Task: estimate the PET-MAD-S 1.6 (machine-learned potential) result for AlNbO₄ (Imm2) ((001) plane strained biaxially by +2%).
Answer: energy relative to the unstrained cell 4.555 meV/atom and mean in-plane stress, positive in tension 2.182 GPa

Q: What does DFT (PBEsol) give for cubic BAs (+3.38% shear deformation between [001] and [110])?
A: The energy relative to the unstrained cell is 7.231 meV/atom and the shear stress is 5.027 GPa.

Q: What does PBEsol+U give for Zn₂SSe (P-4m2) ((110) plane strained biaxially by +2.4%)?
A: The energy relative to the unstrained cell is 5.674 meV/atom and the mean in-plane stress, positive in tension is 1.980 GPa.

Q: What does HSE06 hybrid DFT give for AlB3As4 (P-43m) (-4.5% biaxial strain in the (001) plane, other dimensions held) (remark: doubtful: it includes the strain energy of another functional's geometry)?
A: The energy relative to the unstrained cell is 79.08 meV/atom.

Q: What does vdW-DF-cx give for WTi₃O₈ (P2/m) (+2.25% shear deformation between [010] and [001])?
A: The energy relative to the unstrained cell is 1.851 meV/atom and the shear stress is 2.476 GPa.

Q: What does PET-MAD-S 1.6 (machine-learned potential) give for CuGaCd (Pmmm) (-0.75% biaxial strain in the (001) plane)?
A: The energy relative to the unstrained cell is 1.151 meV/atom and the mean in-plane stress, positive in tension is -1.358 GPa.

Task: estimate the CHGNet 0.3.0+D3(BJ) (machine-learned potential) result for GaAl2N3 (Immm) (+1.6% uniaxial strain along [100], other dimensions held).
Answer: energy relative to the unstrained cell 2.825 meV/atom and uniaxial stress, positive in tension 6.049 GPa

Q: What does MACE-MPA-0 (machine-learned potential) give for SnGe₅ (Imm2) (+2.4% biaxial strain in (100), no Poisson relaxation)?
A: The energy relative to the unstrained cell is 12.43 meV/atom and the mean in-plane stress, positive in tension is 3.064 GPa.

Task: estimate the DFT (PBE) result for beta-WSi₂ (+2.4% biaxial strain in (0001), no Poisson relaxation).
Answer: energy relative to the unstrained cell 22.34 meV/atom and mean in-plane stress, positive in tension 10.34 GPa

Task: estimate the WC result for TaNbW₂S₄Se₄ (P-6m2) ((0001) plane strained biaxially by +0.8%) (remark: doubtful: it includes the strain energy of another functional's geometry).
Answer: energy relative to the unstrained cell 0.196 meV/atom

Q: What does PET-OMat-S (machine-learned potential) give for LiZnSb (P6₃mc) (under uniaxial strain of -1.2% in the [010] direction)?
A: The energy relative to the unstrained cell is 0.571 meV/atom and the uniaxial stress, positive in tension is -0.724 GPa.

Q: What does PET-OMat-S+D3(BJ) (machine-learned potential) give for chalcopyrite CuInSe2 (I-42d) (-0.75% biaxial strain in the (001) plane)?
A: The energy relative to the unstrained cell is 0.444 meV/atom and the mean in-plane stress, positive in tension is -0.398 GPa.